1. gas-phase dissociative electron attachment e⁻ + furan → C4H3O (SMILES [c]1ccoc1) + H⁻: CCSD(T)//ωB97X-D3(BJ) (remark: not checked against measurements) thermochemical threshold at 0 K 4.39 eV
2. clean Si-Co-Si trilayer-terminated CoSi2(111), surface Co atom (bonded to 7 Si, and to W of the adsorbate; 0.6 Å below the adsorbate-free surface's top heavy atom) beside reacted W(CO)6 (split into C5O5W (on Co and Si) and CO (on Co)), 0.91 nm⁻² coverage: r2SCAN on r2SCAN+rVV10 geometries (remark: other products may be lower) net Bader charge of the cobalt atom in the ground state -1.24 e, q_Bader(Co) with the core hole (hole charge included) -0.91 e
3. substitutional Si on the C site near the SiO2/4H-SiC(1-100) interface, mixed O/Si coordination (1 O, 3 Si), 0.2 Å inside a-SiO2 from interface 1: HISS (remark: one site in one model; includes a wider rearrangement of the stack; the same calculation in HSE06 missed its lab check) defect effective U parameter centered on charge state +1 0.65 eV
4. gas-phase reaction CH3CH(CH3)OH → CH3C(CH3)OH + H: CCSD(T)//PBE0-D3(BJ) (remark: not checked against measurements) heat of reaction, ΔH, at 298 K 393.8 kJ mol⁻¹
5. HF2⁻-induced splitting of the Si–N bond of the water-solvated silicon nitride cluster Si(NHSiH3)(NH2)2-NHSiH3, with 3 extra explicit water molecules and 1 M etchant, via an associative route: r2SCAN-D4/SMD//B3LYP-D4 (remark: this method missed its lab check; in ωB97M-V/SMD it lies below a neighboring minimum, so is no barrier from that side) free energy of the H-transfer transition state TS3 relative to the isolated reactants at 25 °C 23.9 kJ mol⁻¹
6. GaAs (F-43m), Mn on Ga's site at the extrinsic stacking fault on (111), charge -1: r2SCAN (VASP) Bader charge on Mn at the site closest to the fault plane 0.9 e, minimum Mn–As separation for the site nearest the fault plane 2.491 Å, off-site shift Δr(Mn) at the site closest to the fault 0.01 Å, net atomic charge of Mn from Bader analysis, far from the fault 0.9 e, minimum Mn–As distance far from the fault plane 2.485 Å, Mn off-site displacement (far from the fault plane) 0.01 Å
7. Mo(110) (bare) against a-Si3N4 terminated by NH2 at 4.3 per nm² and NH at 4.3 per nm², initial uptake of Mo(CO)6 after the inhibitor pivalic acid (100 Pa; a layer with a one-molecule gap in each cell wherever it stays), precursor pressure at the surface 10 Pa: transition-state theory on r2SCAN+rVV10 (no better than guessing on published processes) (remark: this method missed its lab check on sticking probabilities; first steps on ideal surfaces, not a film's selectivity; one patch of a glass that a learned potential made; the slab has a lower form; this approach missed its lab check on selectivity; uptake on Mo(110) is rough) log10(R_Mo(110)/R_Si3N4) for uptake at 150 °C 14.5, log10(R_Mo(110)/R_Si3N4) for uptake at 250 °C 12.5, log10(R_Mo(110)/R_Si3N4) for uptake at 350 °C 11.1
8. gas-phase reaction SiMe3(NC4H8) + HF → SiMe3F + pyrrolidine, NC4H8: pyrrolidino: CCSD(T)//PBE0-D3(BJ) (remark: not checked against measurements) ΔrH(298 K) -85.9 kJ mol⁻¹
9. germanium (Fd-3m), ordered alloy with Ti substituting for 1 of 16 Ge atoms, cell formula Ge15Ti, SG F-43m, charge 0, tensile axis [111], other σij = 0: r2SCAN lateral strain in the [1-10] direction at 15% elongation -2.5 %, lateral strain in the [1-10] direction at 17.5% elongation -3.0 %, lateral strain in the [1-10] direction at 18.6% elongation -3.2 %, lateral strain in the [1-10] direction at 20% elongation -3.4 %
10. amorphous phase of In-Ga-Zn-O with 3:1:2 cation stoichiometry, H atom (neighbours In at 1.89 Å (which has 4 O), In at 1.91 Å (5 O); nearest O at 2.33 and 2.35 Å) at an O vacancy holding one H (charge 0; as H on metal; the missing O was bonded to 3 In and 1 Ga; nearest metals Zn at 1.7 Å, Ga at 1.8 Å, In at 2.5 Å, Zn at 2.9 Å and Zn at 3.5 Å): LAK on r2SCAN geometries (remark: not checked against measurements; a learned potential made the glass; this form is never the stable one in HSE06) Fermi contact term of the ¹H hyperfine interaction 21.3 MHz, A_min(¹H) (hyperfine principal value of smallest magnitude) 20.5 MHz, intermediate-magnitude principal value of the ¹H hyperfine tensor 20.7 MHz, A_max(¹H) (hyperfine principal value of largest magnitude) 22.5 MHz
11. amorphous hydrogenated silicon carbonitride (a-SiCN:H) containing 21 at.% hydrogen (Si46N32C26H28 model), reaction Si-H + H2O → Si-OH + H2 of one molecule with one Si-H bond, at one 1.49 Å bond picked for a low transition state and for a low product, with the attacked Si bonded to 1 H and 3 N, and the leaving H to 1 Si: r2SCAN on r2SCAN+rVV10 geometries (remark: not checked against measurements; the glass is a bond-switching model; this glass's gap and easiest reactions may be those of defects) pre-reaction complex (PRC) formation energy from the free gas molecule and the empty glass host -0.49 eV
12. gas-phase ion-pair formation e⁻ + WCpH → WCp⁺ + H⁻ + e⁻: PBE0-D3(BJ)//ωB97X-D3(BJ) (remark: not checked against measurements; a ground state's spin is unsure) thermochemical threshold at 0 K 9.07 eV
13. gaseous Al(SiH3)Cl, name: chloro(silyl)aluminium: binary-encounter-Bethe (BEB) theory on Hartree-Fock orbitals with an ωB97M-V threshold (remark: not checked against measurements) total electron-impact ionization cross section at 50 eV 11.1 Å², total electron-impact ionization cross section at 70 eV 11.0 Å², total electron-impact ionization cross section at 100 eV 10.1 Å², total electron-impact ionization cross section at 200 eV 7.43 Å², total electron-impact ionization cross section at 500 eV 4.09 Å², total electron-impact ionization cross section at 1000 eV 2.41 Å²
14. Nb (Im-3m), slip by [001] on (110): r2SCAN magnitude of the slip displacement vector 3.304 Å
15. tetragonal (P42/nmc) ZrO2 with La on 6.25% of the cation sites and compensating vacancies on 1.56% of the O sites, stress-free, one quasi-random Zr30La2O63 cell: r2SCAN+rVV10 V/N_cation 34.23 Å³
16. SiO2 on Si0.75Ge0.25(001) strained to Si, Si dangling bond (backed by two Si and one Ge, a model of the Pb1 centre) near the interface, 1.0 Å into the Si0.75Ge0.25 from interface 1, total charge 0, reaction: Si-H + HF → Si-F + H2: HISS (remark: one path at one site in one model; the reactants have a lower arrangement; the products have a lower arrangement; not checked against measurements) EFS − EIS 0.06 eV
17. HCl-mediated Ga–O bond scission in the Ga2O3 model cluster GaF2(H2O)-OGa(OH)2(H2O) in water, 3 additional explicit water molecules, 1 M preassociated etchant, incoming ligand binds to the metal first: ωB97M-V/SMD//B3LYP-D4 (remark: this method missed its lab check; includes the metal's uptake of water; the metal may hold too few waters; forms with a further bridge, which can be much lower, were left out) electronic complexation energy (reactant complex minus separated reactants) -111.0 kJ mol⁻¹, ΔE‡_el (separated reactants → TS1, Ga-Cl bond formation) -77.0 kJ mol⁻¹, ΔEel of the intermediate vs. separated reactants (scissile bond intact, new non-aqua ligand on the metal) -114.7 kJ mol⁻¹, Eel(TS2, Ga–O cleavage) − Eel(separated reactants) -97.7 kJ mol⁻¹, electronic energy of the post-reactive complex measured from the reactants at infinite separation -109.4 kJ mol⁻¹
18. AlCl2I(a) → AlClI(a) + Cl(a) on NiAl(110)-Al/Ni: harmonic transition-state theory on optB88-vdW//rev-vdW-DF2 (remark: the same calculation in rev-vdW-DF2 missed its lab check on barriers) common logarithm of the rate constant of the back reaction in s⁻¹ per site, at 300 °C and unit coverages 11.3, log10 of the reactive sticking probability at 300 °C 0.0
19. nitrogen-doped 3C-SiC (F-43m) with [N_Si] = 7.6×10²⁰ cm⁻³ (1.56% of that sublattice), non-SOC calculation, ordered array of charge-neutral dopants, undoped r2SCAN cell parameters, dopant point group 3m: LAK on r2SCAN geometries (remark: not checked against measurements) calculated VBM-referenced mean energy of the in-gap impurity band (IB) for minority spin 0.41 eV, calculated lower edge of the spin-down (minority) in-gap impurity band relative to EV 0.23 eV, calculated height of the minority-spin in-gap dopant band top above the VB edge 0.57 eV, fractional occupancy of the in-gap impurity band in the minority-spin channel 100 %, N character of the minority-spin in-gap impurity band 23 %, combined contribution of the sites adjacent to the N dopant to the spin-minority defect band in the gap 24 %
20. the gas-phase dissociation Sn(GeH3)Cl3 → Sn(GeH3)Cl2 + Cl: ωB97M-V//ωB97X-D3(BJ) (remark: not checked against measurements) ΔE_diss(0 K) 3.69 eV
21. gas-phase reaction GaMe2(iBu) → GaMe2 + iBu: a collision-limit estimate on ωB97M(2)//PBE0-D3(BJ) (remark: not checked against measurements) log10 of the upper-bound first-order rate constant (s⁻¹) in the high-pressure limit at 200 °C -14.7, log10 of the upper-bound first-order rate constant (s⁻¹) in the high-pressure limit at 300 °C -8.7, log10 of the upper-bound first-order rate constant (s⁻¹) in the high-pressure limit at 400 °C -4.5
22. hydroxylated α-cristobalite SiO2(101) (single silanols, 4.9 OH/nm²), reaction O-InMe2* + H → O-InMe(CH2)* + H2 (hydrogen abstraction by a radical; following O-H* + InMe3 → O-InMe2* + CH4; the grafted In is bonded to one O and one OH of the surface), simulation cell of area 1.63 nm²: RPBE//r2SCAN+rVV10 (remark: not checked against measurements; no other adsorption site was searched) adsorption energy prior to reaction (negative values indicate binding) 0.04 eV
23. clean ruthenium (0001) surface, reaction [C4H9S]* + Ru(tmm)(CO)3 → [C4H9S]Ru(tmm)(CO)2* + CO (Ru(tmm)(CO)3 = tricarbonyl(trimethylenemethane)ruthenium) at a full inhibitor layer of butanethiol (bound by BuSH → C4H9S* + ½ H2; 5.7 per nm²), less one molecule per cell,, supercell area of 1.57 nm²: rev-vdW-DF2//r2SCAN+rVV10 (remark: not checked against measurements; from a constrained structure, not a true saddle; the true top may be higher) energy of the transition state with respect to the separated reactants 1.46 eV, surface reaction barrier starting from the adsorbed state 1.92 eV
24. hydroxylated α-Al2O3(0001), with 15.3 bridging OH per nm², F atom (bonded to Ti; accepting 2 H bonds from O; one of 2 alike) of intact adsorbed TiF4, coverage 0.73 per nm²: PBEsol ΔSCF on r2SCAN+rVV10 geometries (remark: not checked against measurements) F 1s binding energy minus that of F bonded to Ti in gaseous TiF4 -3.72 eV